Simulation summary

Calculations on a H_As center in cubic InAs in F-43m (charge state 0, off-center H resembling a vacancy-interstitial pair, defect density 1e20 cm⁻³) with HSE06 (partly with r²SCAN force constants) + T-matrix and Boltzmann transport (remark: the same calculation in r2SCAN missed its lab check; from a small supercell, whose images affect the defect strongly) yield a lattice thermal conductivity at room temperature with defect scattering from the mass difference only of 23.6 W/m·K and a lattice thermal conductivity κL at room temperature including only the force-constant perturbation of the defect of 9.75 W/m·K.